Computed values

BaNiZn2 in Cmcm / r2SCAN meta-GGA / E<sub>form</sub>: -0.21 eV atom⁻¹
HfZnAl2 in P4/mmm, (111) surface / r2SCAN meta-GGA / E<sub>surf</sub>: 1.66 J/m2
CdZnSi<sub>2</sub>P<sub>4</sub> in I-4, Na<sub>Zn</sub> / r2SCAN, against HSE06's band edges / energy of the defect's acceptor level (E<sub>VBM</sub> = 0): 0.27 eV / trap depth of the deepest defect level, relative to the nearest band edge: 0.27 eV
orthorhombic calcium zirconate in Pnma, Al<sub>i</sub> / the study of a defect (r2SCAN, against HSE06's band edges, with one trapped carrier's self-interaction removed) / E<sub>f</sub>(defect) at E<sub>F</sub> = (E<sub>V</sub> + E<sub>C</sub>)/2 for the most favorable chemical potentials: -0.99 eV / interstitial formation energy at mid-gap (elemental reference): -1.45 eV
AgZnInTe<sub>3</sub> in C222<sub>1</sub> / G0W0@r2SCAN (with r2SCAN's spin-orbit coupling added) / calculated direct QP gap (G₀W₀+SOC): 1.16 eV / calculated energy difference between the lowest direct and fundamental quasiparticle gaps (G₀W₀ including spin–orbit coupling): 0.00 eV
double perovskite barium nickel tungstate, ion: O, by: vacancy, directions: 3 / r2SCAN (on a learned potential's structures, which DFT didn't relax again where its forces were small, with any size correction from that potential's own relaxations) / E<sub>m</sub> (O vacancy, 3D): 1.67 eV
MgAs<sub>4</sub> in P4<sub>1</sub>2<sub>1</sub>2 / DD-r2SCANH with spin-orbit coupling / calculated electronic band gap: 1.48 eV
Sc<sub>3</sub>Zr in Pm-3m / r2SCAN meta-GGA / average volume per atom: 24.2 Å³ per atom
Au<sub>31</sub>InS<sub>16</sub> (02-21) in R-3m / r2SCAN meta-GGA / E<sub>surf</sub>: 0.47 J/m2
Pb<sub>27</sub>TiSn<sub>8</sub>Te<sub>36</sub> in Pmm2 / r2SCAN+rVV10 / average volume per atom: 33.5 Å³ per atom
Sc<sub>2</sub>Zr<sub>3</sub>N<sub>4</sub> (101) in C2/m / r2SCAN meta-GGA / E<sub>surf</sub>: 1.59 J/m2
Sc2S3 in Fddd, N on S's site / the study of a defect (r2SCAN, along one configuration coordinate) / full width at half maximum of the defect emission at 300 K: 0.42 eV / defect Huang-Rhys factor S: 17.4
Cs<sub>24</sub>Cr<sub>7</sub>O<sub>25</sub>(SO<sub>3</sub>) in P1 / HSE06 hybrid DFT (remark: the magnetic order is undecided) / largest site-resolved magnetic moment: 1.49 μ_B / spontaneous magnetization: 0.02 T / E(lowest non-FM order) − E(FM): -27 meV per magnetic atom
Mg<sub>3</sub>HgSe<sub>4</sub> in P-43m / G0W0 with spin-orbit coupling / calculated electronic band gap: 2.83 eV
HgCd<sub>3</sub>Te<sub>4</sub> in P-4m2 / GGA-PBEsol / E<sub>form</sub>: -0.32 eV atom⁻¹
CaHfN<sub>2</sub> in R-3m / r2SCAN, Reuss's bound at 300 K / bulk modulus in the Reuss approximation at T = 300 K from the r2SCAN meta-GGA: 173.9 GPa
Sc2GeSe in R-3m / r2SCAN+rVV10 / average volume per atom: 20.7 Å³ per atom
MgSn<sub>2</sub>O<sub>3</sub> in R-3 / r2SCAN meta-GGA / density ρ: 4.31 g/cm^3 / signed distance to the hull of all other phases (positive above): 165 meV atom⁻¹ / energy of cohesion: 4.56 eV atom⁻¹
viitaniemiite (NaCaAl(PO<sub>4</sub>)(OH)F<sub>2</sub>) / r2SCAN+U, at the ground state's structure / estimated energy of the trivalent cerium 5d state below the bottom of the conduction band: 1.70 eV
Cu2VO3(AsO4) in P-1, (10-1) surface / r2SCAN+U+rVV10 (remark: perhaps lowered by a distortion) / E<sub>surf</sub>: 0.71 J/m2
Sc<sub>32</sub>OsSb<sub>31</sub> in Im-3m / GGA-PBEsol / E<sub>form</sub>: -0.65 eV atom⁻¹
Sr<sub>3</sub>HgO in Pm-3m / r2SCAN+rVV10 / bulk modulus K: 43 GPa
Tb<sub>2</sub>TeS<sub>2</sub> in Immm / HSE06 hybrid DFT (remark: 4f levels left out) / calculated electronic band gap: 2.49 eV
HfZr<sub>3</sub>O in R-3 / r2SCAN meta-GGA / E<sub>form</sub>: -1.21 eV atom⁻¹
Cr1 K2 O4 Rb1 in Fmm2 / r2SCAN+U / E<sub>form</sub>: -1.96 eV atom⁻¹
Mg<sub>3</sub>Cd<sub>8</sub>ZnTe<sub>12</sub> in P1 / HSEsol / net magnetic moment μ: 0.00 μB/atom
In<sub>2</sub>AlSb<sub>3</sub> in I-4m2 / the study of doping limits (r2SCAN, against HSE06's band edges) / CBM energy minus n-type Fermi-level pinning energy: -0.44 eV / p-type pinning energy relative to the VBM: -0.67 eV
PrAlGe2 in P-3m1 / r2SCAN meta-GGA / density ρ: 5.78 g/cm^3 / signed distance to the hull of all other phases (positive above): 20 meV atom⁻¹ / DOS at the Fermi level: 0.38 per eV per atom
Sb<sub>2</sub>AsSe<sub>2</sub> in C2/m / r2SCAN+rVV10 / average volume per atom: 31.6 Å³ per atom
SrSiO3 in Pm-3m, Al on Si's site / the study of a defect (r2SCAN, against HSE06's band edges) / E<sub>f</sub>(defect) at E<sub>F</sub> = (E<sub>V</sub> + E<sub>C</sub>)/2 for the most favorable chemical potentials: -1.55 eV
Er2GaAl3 in R-3m, (10-17) surface / r2SCAN meta-GGA / E<sub>surf</sub>: 1.39 J/m2
ScInSn in Cmcm / r2SCAN meta-GGA / elastic shear modulus: 42 GPa / modulus of elasticity in tension: 104 GPa